DFT results

## SiO2 (silicon dioxide) (space group Ima2, #46), +1.5% equibiaxial strain in (001)
Tersoff (force field) results
energy relative to the unstrained cell: 3.337 meV/atom
mean in-plane stress, positive in tension: 1.894 GPa

## wurtzite indium(III) arsenide (space group P63mc, #186), -1% equibiaxial strain in (0001)
PBEsol results
energy relative to the unstrained cell: 2.086 meV/atom
mean in-plane stress, positive in tension: -1.205 GPa

## BiSb5Se3Te6, 2D slab, uniaxial ε = +1.5% along the shortest lattice translation
PBEsol results
energy relative to the unstrained cell: 1.317 meV/atom
uniaxial stress, positive in tension: 0.931 N/m

## GeSi2N4 (space group Pm, #6), -2% [010] uniaxial strain
LDA results
energy relative to the unstrained cell: 7.034 meV/atom
uniaxial stress, positive in tension: -9.776 GPa

## AlBN2 (space group P3m1, #156), -4.5% equibiaxial strain in (0001)
PBEsol results
energy relative to the unstrained cell: 64.95 meV/atom
mean in-plane stress, positive in tension: -30.56 GPa

## CrNbTe4, 2D slab, +2% equibiaxial in-plane strain
MACE-MPA-0 (machine-learned potential) results
energy relative to the unstrained cell: 4.237 meV/atom
mean in-plane stress, positive in tension: 0.803 N/m

## Ge5Si (space group P-3m1, #164), -1% equibiaxial strain in (0001)
r²SCAN results
energy relative to the unstrained cell: 3.132 meV/atom
mean in-plane stress, positive in tension: -2.104 GPa

## ordered In0.25Ga0.75As0.5Sb0.5 (space group Cmm2, #35), +1% equibiaxial strain in (001)
SevenNet-0 (machine-learned potential) results
energy relative to the unstrained cell: 0.999 meV/atom
mean in-plane stress, positive in tension: 0.567 GPa

## ordered W0.5Mo0.5Se2, 2D slab, +1.2% equibiaxial in-plane strain
PBEsol results
energy relative to the unstrained cell: 3.649 meV/atom
mean in-plane stress, positive in tension: 1.693 N/m

## GePtS2Se2 (space group P3m1), -3% biaxial strain in the (0001) plane
PBE+D3(BJ) results
energy relative to the unstrained cell: 18.42 meV/atom
mean in-plane stress, positive in tension: -4.840 GPa

## cubic gallium(III) nitride, +2.4% (001) biaxial strain, out-of-plane dimension fixed
PBE results
energy relative to the unstrained cell: 15.52 meV/atom
mean in-plane stress, positive in tension: 8.226 GPa

## CuS2 (copper disulfide) (space group Pa-3, #205), -3% strain along [111], no Poisson relaxation
r²SCAN results
remark: doubtful
energy relative to the unstrained cell: 7.707 meV/atom

## beta-Y2Si2O7 (space group C2/m), +1.5% uniaxial strain along [010]
PBEsol results
energy relative to the unstrained cell: 0.859 meV/atom
uniaxial stress, positive in tension: 1.416 GPa

## YPaO4 (space group I41/amd), +4.5% biaxial strain in the (001) plane
MACE-MPA-0+D3(BJ) (machine-learned potential) results
energy relative to the unstrained cell: 65.91 meV/atom
mean in-plane stress, positive in tension: 17.18 GPa

## Ag2CuSn (space group Pm, #6), +1.2% equibiaxial strain in (001)
SevenNet-0 (machine-learned potential) results
energy relative to the unstrained cell: 0.963 meV/atom
mean in-plane stress, positive in tension: 0.721 GPa

## MnFeCo2Pt2Ni2 (space group P4/mmm, #123), +2.4% equibiaxial strain in (001)
PET-OMat-S (machine-learned potential) results
energy relative to the unstrained cell: 5.770 meV/atom
mean in-plane stress, positive in tension: 2.982 GPa

## SrLuCuS3 (space group Cmcm, #63), +1.5% equibiaxial strain in (001)
r²SCAN results
energy relative to the unstrained cell: 3.762 meV/atom
mean in-plane stress, positive in tension: 2.071 GPa

## Sn2Si7C (space group P1, #1), +2.4% (001) biaxial strain, out-of-plane dimension fixed
SevenNet-l3i5 (machine-learned potential) results
remark: doubtful: it relaxed to a cell whose proportions differ from the given one's by over 8%
energy relative to the unstrained cell: 10.63 meV/atom
mean in-plane stress, positive in tension: 3.318 GPa

## CrSi (space group P213), +1.5% uniaxial strain along [111], other dimensions held
CHGNet 0.3.0 (machine-learned potential) results
energy relative to the unstrained cell: 1.645 meV/atom
uniaxial stress, positive in tension: 2.643 GPa

## protoenstatite (magnesium metasilicate), -4.5% equibiaxial strain in (010)
MACE-MPA-0 (machine-learned potential) results
energy relative to the unstrained cell: 33.29 meV/atom
mean in-plane stress, positive in tension: -11.05 GPa

## Fe2P-type Pt2Ge, +2.25% strain along [1-100], no Poisson relaxation
PET-OMAD-S (machine-learned potential) results
energy relative to the unstrained cell: 5.849 meV/atom
uniaxial stress, positive in tension: 5.156 GPa

## Ba2ZrSnO6 (space group P4/mmm, #123), +1% [110] uniaxial strain
PBEsol results
energy relative to the unstrained cell: 1.056 meV/atom
uniaxial stress, positive in tension: 2.494 GPa

## TaV4WC6 (space group P-6), -0.8% biaxial strain in the (0001) plane
PET-OMat-S (machine-learned potential) results
energy relative to the unstrained cell: 2.350 meV/atom
mean in-plane stress, positive in tension: -4.820 GPa

## Sr2HfTiO6 (space group Amm2), -2.4% biaxial strain in the (010) plane, other dimensions held
PBEsol results
remark: doubtful
energy relative to the unstrained cell: 19.75 meV/atom

## ordered Sn0.25Si0.75C (space group P-43m, #215), +1% strain along [111], no Poisson relaxation
GFN1-xTB (tight binding) results
energy relative to the unstrained cell: 1.409 meV/atom
uniaxial stress, positive in tension: 3.834 GPa

## Cs2PbSnBr6 (space group P4/mmm, #123), +1.2% equibiaxial strain in (110)
PET-OMat-S (machine-learned potential) results
energy relative to the unstrained cell: 1.078 meV/atom
mean in-plane stress, positive in tension: 0.341 GPa

## WO3 (tungsten(VI) oxide) (space group Pm-3m, #221), +0.5% equibiaxial strain in (001)
PET-OMAD-S (machine-learned potential) results
energy relative to the unstrained cell: 1.381 meV/atom
mean in-plane stress, positive in tension: 3.162 GPa

## MoPt2 (space group Immm, #71), +2.4% equibiaxial strain in (001)
MEAM (force field) results
energy relative to the unstrained cell: 21.34 meV/atom
mean in-plane stress, positive in tension: 9.310 GPa

## ordered W0.75Mo0.25Ge0.75Si1.25 (space group Cm, #8), +1.6% strain along [001], no Poisson relaxation
CHGNet 0.3.0 (machine-learned potential) results
energy relative to the unstrained cell: 1.218 meV/atom
uniaxial stress, positive in tension: 1.663 GPa

## Cd2AsBr (space group P3m1, #156), +1% equibiaxial strain in (0001)
PBE results
energy relative to the unstrained cell: 1.507 meV/atom
mean in-plane stress, positive in tension: 0.739 GPa

## HfZrO4 (space group Pmmn), +2% biaxial strain in the (001) plane
PET-OMAD-S+D3(BJ) (machine-learned potential) results
energy relative to the unstrained cell: 14.85 meV/atom
mean in-plane stress, positive in tension: 10.75 GPa

## ordered Ga0.75Al0.25N (space group P3m1, #156), +1% equibiaxial strain in (10-10)
BLYP+D3 results
remark: doubtful: it includes the strain energy of another functional's geometry
energy relative to the unstrained cell: -4.495 meV/atom